HSE run on rhombohedral In2Zn3O6 (#160) finished: theoretical Eg (direct) = 2.279 eV; vs lab value: In2Zn3O6 (lamellar, wurtzite-type ZnO slabs interspersed with InO3 lamella, R-3m): band gap = 2.6 eV
HLE16 run on tetragonal Ca4AsBiO (#107) finished: mean high-frequency relative permittivity = 8.117, n_avg (long-wavelength limit, mean over directions) = 2.849
PET-OMAD-S (machine-learned potential) run on orthorhombic C3Si2 (#44) finished: lowest zone-center optical phonon frequency (negative if imaginary) = 152.6 cm^-1
GGA-PBEsol run on monoclinic CdN6 (#5) (remark: doubtful: two programs disagree under PBEsol) finished: mean atomic volume = 14.6 A^3/atom